DFT results

HSE06 predicts that Cl1 S1 Sb1 [No. 33] has a calculated E_gap of 2.4 eV.